Si dangling bond with two Si and one O back bonds near the Si(001)/HfSiO₄ interface, 0.7 Å into the Si from interface 1, the upper (001) face of Si against HfSiO4, total charge 0, reaction: among the atoms of Si• + HCl, a step that breaks O-Hf and O-H and forms Si-H and Si-Cl | LC-ωPBE (remark: one path at one site in one model; a more direct path may be much lower; not checked against measurements) | activation energy of the reverse reaction: 1.52 eV
hydroxylated α-Al2O3(0001), with 15.3 bridging OH per nm², reaction O-H* + O-SiH(NMe2)2* → (O)2SiH(NMe2)* + HNMe2 (later ligand exchange; following O-H* + SiH(NMe2)3 → O-SiH(NMe2)2* + HNMe2; the grafted Si is bonded to one O of the surface), 1.37 nm² cell | rev-vdW-DF2//r2SCAN+rVV10 (remark: r2SCAN+rVV10 missed its lab check on barriers; a higher saddle may lie on the way; a lower path may exist; other bonds change too; the by-product is still bonded) | ΔE‡_rev (adsorbed products): 0.55 eV
V_O near the a-SiO₂/1L-MoS₂ interface, 3.2 Å into the amorphous SiO2 from interface 1, total charge +1, reaction: Si-H-Si → Si-Si + H on a nearby anion | r2SCAN+rVV10 (remark: one path at one site in one model; the products have a lower arrangement; not checked against measurements) | activation energy of the reverse reaction: 1.71 eV | energy of the final state relative to the initial state: 0.50 eV
unsaturated Ga bond with As_2O back-bonds near the interface of Al₂O₃ on cation-terminated In₀.₅Ga₀.₅As(001), 0.5 Å into the In0.5Ga0.5As from interface 1, the upper cation-terminated (001) face of In0.5Ga0.5As against Al2O3, total charge 0, reaction: among the atoms of Ga• + HCl, a step that breaks As-In, In-O, O-Al and Cl-H and forms In-O, In-Cl, Ga-H and Al-O | HISS (remark: one path at one site in one model; a more direct path may be much lower; not checked against measurements) | activation energy of the reverse reaction: 1.06 eV
2×2-reconstructed InN(0001) surface with N adatoms and H coverage, reaction Mg(C5H5)2(g) + H* → MgC5H5* + C5H6(g) (exchange with a surface group; the molecule's C atom bonds to the surface group's H atom, and the rest of the molecule stays on the surface) at a surface N adatom, surface cell area 1.30 nm² | rev-vdW-DF2//r2SCAN+rVV10 (remark: not checked against measurements; a barrierless path may exist; a higher saddle may lie on the way; the saddle covers only a later part of the step; the saddle covers only part of the step) | ΔE‡_rev (adsorbed products): 0.35 eV
α-quartz SiO₂(10-10) with 7.6 vicinal silanols per nm², reaction O-H* + SiMe3(NMe2) → O-SiMe3* + HNMe2 (first ligand exchange), surface cell area 1.31 nm² | r2SCAN+rVV10 (remark: this method missed its lab check on barriers; a barrierless path may exist; a higher saddle may lie on the way; a lower path may exist; other bonds change too; the saddle covers only a later part of the step; the saddle covers only part of the step) | ΔE‡_rev (adsorbed products): 1.71 eV
hydroxylated monoclinic-phase ZrO₂(-111) at 4.5 bridging OH per nm², reaction O-AlEt2* + H2O → O-AlEt(OH)* + C2H6 (co-reactant's ligand exchange; following O-H* + AlEt3 → O-AlEt2* + C2H6; the grafted Al is bonded to two O of the surface), 1.33 nm² surface cell | HSE06-D3(BJ)//r2SCAN+rVV10 (remark: r2SCAN+rVV10 missed its lab check on barriers; a higher saddle may lie on the way; a lower path may exist; other bonds change too; the barrier may be largely the molecule's release from another site) | ΔE‡_rev (adsorbed products → TS): 2.69 eV
hydroxylated m-HfO₂(-111) with 2.3 terminal and 2.3 bridging OH groups per nm², reaction O-H* + SiH2(NEt2)2 → O-SiH2(NEt2)* + HNEt2 (first ligand exchange), surface cell area 1.31 nm² | ωB97M-V//r2SCAN+rVV10 (remark: r2SCAN+rVV10 missed its lab check on barriers; a barrierless path may exist; a higher saddle may lie on the way; a lower path may exist; the by-product is still bonded; the reference surface relaxed to a lower form) | ΔE‡_rev (adsorbed products): 0.30 eV